compound & symmetry & theory & energy of formation [eV/atom] \\
\hline
HfNbCr4 & F-43m, no. 216 & DFT-LDA & -0.09 \\
NbFeP & F-43m, no. 216 & r2SCAN meta-GGA & -0.64 \\
ordered Na0.5Cs0.5CaCl3 & R3, no. 146 & PET-MAD-S 1.6+D3(BJ) (machine-learned potential) & -2.59 \\
Cs2KLuCl6 & Fm-3m, no. 225 & PET-OMat-S (machine-learned potential) & -2.34 \\